First-principles data

Q: What does r2SCAN give for Ga2AlPAs2 (space group I-4m2) (remark: doubtful)?
A: The electron effective mass is 0.33 m0.

Task: estimate the revTPSS result for Al6P3AsSb2 (space group P3m1) (remark: doubtful).
Answer: electron effective mass 0.24 m0

Task: estimate the PBEsol result for AgLiHgSiS4 (space group I-4).
Answer: electron effective mass 0.23 m0

Task: estimate the WC result for RbNaMg2As2 (space group P4mm).
Answer: electron effective mass 0.12 m0

Q: What does r2SCAN give for Ag3SeO4F (space group P-43m)?
A: The electron effective mass is 0.34 m0.

Q: What does BLYP give for AlAsO4 (aluminum orthoarsenate) (space group Cmmm)?
A: The electron effective mass is 0.32 m0.

Task: estimate the HSE06 result for LuSc3In2N6 (space group P3m1).
Answer: electron effective mass 0.39 m0

Task: estimate the r2SCAN result for Rb2NaInI3Cl (space group Pm).
Answer: electron effective mass 0.61 m0

Task: estimate the HISS+SOC result for Na2HgSiS4 (space group I-42m).
Answer: electron effective mass 0.27 m0

Q: What does optB88-vdW give for BaSn2F6 (space group Immm)?
A: The electron effective mass is 0.85 m0.

Task: estimate the PBEsol result for Sr2MnMgO2Se2 (space group Cm) (remark: doubtful).
Answer: electron effective mass 1.44 m0

Task: estimate the r2SCAN result for KCaAt3 (space group P6_3/mmc).
Answer: electron effective mass 0.28 m0

Q: What does PBEsol give for In3P2As (space group Imm2) (remark: doubtful: the gap is so narrow that the bands may be inverted)?
A: The electron effective mass is 0.02 m0.

Q: What does r2SCAN+D3(BJ) give for In3Al2P3Sb2 (space group Imm2)?
A: The electron effective mass is 0.12 m0.

Task: estimate the PBEsol result for Be2Cd2S3Te (space group R3m).
Answer: electron effective mass 0.20 m0

Q: What does r2SCAN-L give for ordered AuBr0.5I0.5 (space group P-42_1m) (remark: doubtful)?
A: The electron effective mass is 0.57 m0.

Task: estimate the WC result for MgAs2 (space group I4_122).
Answer: electron effective mass 0.13 m0

Q: What does rMGGAC give for SrPH (space group R3m)?
A: The electron effective mass is 0.41 m0.

Q: What does PBEsol give for CaN6 (space group P2_1/m)?
A: The electron effective mass is 1.33 m0.

Task: estimate the PBEsol result for ordered Cs0.25K0.75H (space group I4/mmm).
Answer: electron effective mass 0.51 m0

Q: What does r2SCAN+D3(BJ) give for BiGaSO6 (space group P312)?
A: The electron effective mass is 0.71 m0.

Task: estimate the GAM result for KO2Cl (space group C2/c).
Answer: electron effective mass 2.14 m0

Task: estimate the PBEsol result for NaO (disodium peroxide) (space group Immm).
Answer: electron effective mass 0.75 m0

Task: estimate the r2SCAN result for Mg2SnGeAs4 (space group I-4).
Answer: electron effective mass 0.10 m0